First-principles data

* ordered Sr0.75Ca0.25Au (Im-3m, No. 229): r2SCAN meta-GGA electrons per atom (filled shells, Au 5d) 9.9, band centre from the Fermi level (filled shells, Au 5d) -4.65 eV
* CdIn4As4S (R3m): r2SCAN+rVV10 distance to the next valence band 0.00 eV
* Ca2AlGeP (P21/m): r2SCAN meta-GGA quadrupole coupling size (Ge) 11.6 MHz, highest NQR line (Ge) 1.85 MHz, field gradient Vzz (P) 4.57 ×10²¹ V/m², field gradient's asymmetry (P) 0.72
* Al2Mg5Sr (Immm, No. 71): r2SCAN meta-GGA width of hyperbolic range 0.00 eV, mean interband ε2 from 800 to 2500 nm 28
* NiDySb (F-43m, No. 216): r2SCAN meta-GGA electron effective mass 0.66 electron masses
* HgNaCsSe2 (Cmme, No. 67): r2SCAN+rVV10 mean Bader charge (Cs) 0.81 e, mean Bader charge (Na) 0.83 e, mean Bader charge (Hg) 0.21 e, mean Bader charge (Se) -0.92 e
* KRb5Cl6 (C2/m, No. 12): r2SCAN+rVV10 electrons per atom (filled shells, Rb 4p) 6.0, band centre from the valence band top (filled shells, Rb 4p) -8.14 eV, electrons per atom (filled shells, K 3p) 6.0, band centre from the valence band top (filled shells, K 3p) -10.87 eV, electrons per atom (filled shells, Cl 3p) 5.8, band centre from the valence band top (filled shells, Cl 3p) -0.34 eV
* Ir3NiY2Si4 (P-4m2, No. 115): r2SCAN meta-GGA plasma frequency 4.14 eV, rms Fermi velocity 4.78 ×10⁵ m/s, resistivity times mean free path 14.8 ×10⁻¹⁶ Ω m², lowest plasma frequency 2.42 eV, highest plasma frequency 4.77 eV, resistivity times mean free path along best axis 11.3 ×10⁻¹⁶ Ω m²
* Pd6Ba2SiP (R-3m, No. 166): r2SCAN meta-GGA field gradient Vzz (P) 0.99 ×10²¹ V/m², field gradient's asymmetry (P) 0.00
* AlAg3Y4 (P4/mmm, No. 123): r2SCAN meta-GGA states at the Fermi level per eV per atom of its element (Y 4d) 0.87, states at the Fermi level per eV per atom of its element (Ag 4d) 0.072, states at the Fermi level per eV per atom of its element (Al 3p) 0.38
* NiSiTe (Pca2_1, No. 29): r2SCAN meta-GGA mean Bader basin volume (Ni) 13.6 Å³, mean Bader basin volume (Si) 15.1 Å³, mean Bader basin volume (Te) 24.3 Å³
* MgBaTe2O7 (Ama2, No. 40): r2SCAN meta-GGA quadrupole coupling size (Mg) 9.14 MHz, highest NQR line (Mg) 2.71 MHz
* Pt2Ir (P-3m1, No. 164): r2SCAN meta-GGA states at the Fermi level per eV per atom of its element (Ir 5d) 1.66, states at the Fermi level per eV per atom of its element (Pt 5d) 1.27
* GdLiPo2 (R-3m, No. 166): r2SCAN+rVV10 hole mass (in the ab plane) 1.2 m_e, hole mass (along c) 0.25 m_e
* CuSeO3 (P-1, No. 2): r2SCAN meta-GGA bulk modulus 25 GPa
* RuLa (Pnma, No. 62): r2SCAN meta-GGA mean Bader charge (La) 1.24 e, mean Bader charge (Ru) -1.24 e
* FeLa4OS6 (Cm, No. 8): r2SCAN meta-GGA electron density of states mass 4.7 m_e, effective density of conduction states at 300 K 2.5e+20 per cm³, distance to the next conduction band of its spin 0.29 eV, hole mass 15 m_e, hole density of states mass 5.8 m_e, effective density of valence states at 300 K 3.5e+20 per cm³
* Sr2MgIr2 (Immm): r2SCAN meta-GGA volume 24.0 Å³ per atom
* Rh4MnCr3 (I4/mmm, No. 139): r2SCAN meta-GGA elastic constant (C11) 263 GPa, elastic constant (C12) 117 GPa, elastic constant (C13) 158 GPa, elastic constant (C33) 254 GPa, elastic constant (C44) 143 GPa, elastic constant (C66) 138 GPa
* VNp2Rb3S6 (C2/m, No. 12): r2SCAN+rVV10 volume 26.1 Å³ per atom
* Nb2Pt3S8 (Pbam): r2SCAN meta-GGA electron effective mass 0.59 electron masses
* Li2Mg2MnFeP4O16 (P1, No. 1): r2SCAN+U calculated band gap 1.86 eV
* AuCaSrSi3 (Fmmm, No. 69): r2SCAN meta-GGA nearest neighbours (Si–Si) 2.32 Å, nearest neighbours (Au–Si) 2.43 Å, nearest neighbours (Ca–Si) 3.23 Å, nearest neighbours (Sr–Au) 3.30 Å
* InCs3O3 (C2/m, No. 12): HSE06 hybrid DFT calculated band gap 3.68 eV